First-principles data

ScF3(100) surface at its five-coordinated site, reaction Sc(acnac)2* + F* → Sc vacancy + ScF(acnac)2(g) (acnac = 4-iminopent-2-en-2-olate) at a top Sc atom (originally bonded to 5 F), 1.62 nm² cell
functional: ωB97M-V//r2SCAN+rVV10
remark: not checked against measurements; a state may be metastable; includes a rearrangement of the surface; the vacancy's form may be peculiar to r2SCAN+rVV10
etch product desorption energy: 4.63 eV

GaF3(01-12) with one added GaF3 unit, reaction Ga(OCH3)2* + F* → GaF(OCH3)2(g) at the added Ga atom (originally bonded to 6 F), 2.01 nm² cell
functional: ωB97M-V//r2SCAN+rVV10
remark: not checked against measurements
etch product desorption energy: 3.95 eV

(110) surface of CuCl, reaction Cu(Me2amd)* → Cu vacancy + Cu(Me2amd)(g) (Me2amd = N,N'-dimethylacetamidinate) at a top Cu atom (originally bonded to 3 Cl), 1.60 nm² cell
functional: HSE06-D3(BJ)//r2SCAN+rVV10
remark: not checked against measurements; the whole slab distorted, so it may not be the real surface
etch product desorption energy: 3.66 eV

fluorinated (-111) surface of monoclinic ZrO2 with 18.0 F atoms per nm², reaction Zr(OH)3* + F* → Zr vacancy + ZrF(OH)3(g) at a top Zr atom (originally bonded to 6 F; already out on the surface, 6.4 Å from its lattice site), in a rebuilt form of the surface, 1.33 nm² cell
functional: r2SCAN+rVV10
remark: not checked against measurements; a state may be metastable; includes a rearrangement of the surface; the surface has many rebuilt forms, and lower ones may exist; the surface is metastable, as it has a lower form
etch product desorption energy: 3.64 eV

β-ZrF4(100) with one added ZrF4 unit, reaction Zr(tfac)4* → Zr(tfac)4(g) (tfac = trifluoroacetylacetonate) at the added Zr atom (originally bonded to 6 F), 1.54 nm² cell
functional: RPBE//r2SCAN+rVV10
remark: not checked against measurements; a state may be metastable; crowded by its periodic images
etch product desorption energy: -2.12 eV

HfF4(100) with one added HfF4 unit, reaction Hf(OCH3)2* + 2 F* → HfF2(OCH3)2(g) at the added Hf atom (originally bonded to 6 F), 1.52 nm² cell
functional: r2SCAN+rVV10
remark: not checked against measurements
etch product desorption energy: 2.89 eV

bare bixbyite-type Y2O3(111), reaction YCl3(CO)* + 3 H* (on O) → Y vacancy holding 3 H + YCl3(CO)(g) at a top Y atom (originally bonded to 5 O), 1.94 nm² cell
functional: ωB97M-V//r2SCAN+rVV10
remark: not checked against measurements; a state may be metastable
etch product desorption energy: 7.31 eV

(001) surface of SnF4, reaction Sn(PEt3)2* + 4 F* → Sn vacancy + SnF4(PEt3)2(g) at a top Sn atom (originally bonded to 6 F), 1.65 nm² cell
functional: r2SCAN+rVV10
remark: not checked against measurements; a state may be metastable
etch product desorption energy: 3.96 eV

(10-10) surface of LaCl3, reaction La(SMe2)* + 3 Cl* → La vacancy + LaCl3(SMe2)(g) at a top La atom (originally bonded to 8 Cl), 1.96 nm² cell
functional: r2SCAN+rVV10
remark: not checked against measurements
etch product desorption energy: 4.84 eV

fluorinated (110) surface of rutile SnO2 bearing 9.3 F atoms per nm², reaction Sn(NH2)* + 3 F* → Sn vacancy + SnF3(NH2)(g) at a top Sn atom (originally bonded to 5 O and 1 F), 1.29 nm² cell
functional: RPBE//r2SCAN+rVV10
remark: not checked against measurements; a state may be metastable; sensitive to the slab's thickness
etch product desorption energy: 2.56 eV

FeCl2(10-14), reaction Fe(TMEDA)* + 2 Cl* → Fe vacancy + FeCl2(TMEDA)(g) (TMEDA = tetramethylethylenediamine) at a top Fe atom (originally bonded to 5 Cl), 1.50 nm² cell
functional: RPBE//r2SCAN+rVV10
remark: not checked against measurements; includes a rearrangement of the surface; its electronic state is in doubt; the vacancy's form may be peculiar to r2SCAN+rVV10
etch product desorption energy: -1.24 eV

CuCl2(001), reaction Cu(dmpe)* + 2 Cl* → Cu vacancy + CuCl2(dmpe)(g) (dmpe = 1,2-bis(dimethylphosphino)ethane) at a top Cu atom (originally bonded to 4 Cl), 1.67 nm² cell
functional: rev-vdW-DF2//r2SCAN+rVV10
remark: not checked against measurements; a lower magnetic state may exist; a state may be metastable; its electronic state is in doubt
etch product desorption energy: 2.84 eV